Pb₄O₂SBr₂ (space group C2/m, no. 12), nanosheet, 1 layer by HSE12+SOC → mean electron effective mass 0.36 electron masses
Ag₂Zn₂InGaS₆ (space group P1, no. 1) by LDA → mean electron effective mass 0.12 electron masses
Mg₂TiGeN₄ (space group Pmn2₁, no. 31) by r²SCAN → mean electron effective mass 1.33 electron masses
Pb₄Mg₂Ge₂SeS₇ (space group Fmm2, no. 42) by LMBJ → mean electron effective mass 0.24 electron masses